Q: What does r2SCAN give for amorphous Si78Ti22 oxide (remark: a learned potential made the glass)?
A: The static dielectric constant is 5.41.

Task: estimate the r2SCAN+rVV10 result for amorphous Al₀.₄₆Hf₀.₃Si₀.₂₄O₁.₇₇ (remark: a learned potential made the glass).
Answer: density 5.047 g/cm³, Young's modulus 121 GPa, mean coordination of the cations 4.96, mean bond length 1.890 Å and formation energy -3.28 eV/atom

Task: estimate the r2SCAN+rVV10 result for amorphous Sb43Ga17Ge10S30 (remark: a learned potential made the glass).
Answer: density 4.975 g/cm³, Young's modulus 41.3 GPa, mean coordination 3.21, mean bond length 2.588 Å and formation energy -0.225 eV/atom

Task: estimate the r2SCAN with HSE06's shift result for amorphous In₀.₅₅Al₀.₂₉Zn₀.₁₆O₁.₄₂ (remark: a learned potential made the glass).
Answer: refractive index at 633 nm 1.962

Q: What does r2SCAN give for amorphous Si₀.₅₈Sr₀.₃₅Ba₀.₀₇O₁.₅₈ (remark: a learned potential made the glass)?
A: The static dielectric constant is 7.72.

Task: estimate the r2SCAN+rVV10 result for amorphous Zn₀.₄₉Si₀.₂₉Sn₀.₂₂O₁.₅₁ (remark: a learned potential made the glass).
Answer: density 4.721 g/cm³, Young's modulus 89.9 GPa, mean coordination of the cations 4.51, mean bond length 1.913 Å and formation energy -2.09 eV/atom

Task: estimate the r2SCAN+rVV10 result for amorphous Zr₀.₅₄Hf₀.₂₃Mg₀.₂₃O₁.₇₇ (remark: a learned potential made the glass).
Answer: density 6.083 g/cm³, Young's modulus 137 GPa, mean coordination of the cations 6.15, mean bond length 2.105 Å and formation energy -3.55 eV/atom

Q: What does r2SCAN with HSE06's shift give for amorphous Si–C (52 at.% Si and 48 at.% C, density 2.292 g/cm³) (remark: a learned potential made the glass; this method failed a lab check: refractive index)?
A: The refractive index at 633 nm is 2.907.

Q: What does r2SCAN+rVV10 give for a-B-Si-Ca-O (cation ratio B:Si:Ca = 61:22:17) (remark: a learned potential made the glass)?
A: The density is 2.300 g/cm³, the Young's modulus is 55.0 GPa, the mean coordination of the cations is 3.91, the mean bond length is 1.725 Å and the formation energy is -2.78 eV/atom.

Q: What does r2SCAN with HSE06's shift give for amorphous Ge40Ga16Te31S13 (remark: a learned potential made the glass)?
A: The refractive index at 1550 nm is 4.108.

Task: estimate the r2SCAN result for amorphous Zr₀.₇₃Al₀.₂₇O₁.₈₆₅ (remark: a learned potential made the glass).
Answer: static dielectric constant 18.9

Task: estimate the r2SCAN with HSE06's shift result for amorphous Sb40Ge6Te54 (remark: a learned potential made the glass).
Answer: refractive index at 1550 nm 4.830